formula & symmetry & theory & result \\
\hline
Rb2NaOBr & P4/mmm & hybrid DFT (HSE06) & computed least direct gap 2.25 eV; computed band gap with spin-orbit coupling 2.24 eV \\
Rb2PdPt2S4 & Fmmm & r2SCAN+rVV10 & formation energy -0.84 eV/atom \\
CoCrRuO6 & P42nm & r2SCAN+U & states at the Fermi level per eV per atom of its element (Co 3d) 0.078; states at the Fermi level per eV per atom of its element (Cr 3d) 0.24; states at the Fermi level per eV per atom of its element (Ru 4d) 0.49; states at the Fermi level per eV per atom of its element (O 2p) 0.096 \\
breathing pyrochlore CuGaCr4S8 & - & hybrid DFT (HSE06) & computed least direct gap 1.63 eV \\
C10H8F2O2 & P1 & r2SCAN+rVV10 & formation energy -0.36 eV/atom \\
Sr4Ca3Zn2 & C2/m & DFT (r2SCAN) & shear modulus 6.7 GPa; Young's modulus 17.8 GPa; Poisson ratio 0.33; density 2.66 g/cm³; hydrostatic bulk modulus 17.0 GPa; universal anisotropy index 1.6 \\
Ba2Ag4SbAs3 & P-4m2 & DFT (r2SCAN) & resistivity times mean free path along worst axis 149 ×10⁻¹⁶ Ω m² \\
Sr2MgCu4Sn3 & P-4m2 & DFT (r2SCAN) & states at the Fermi level 0.42 per eV per atom \\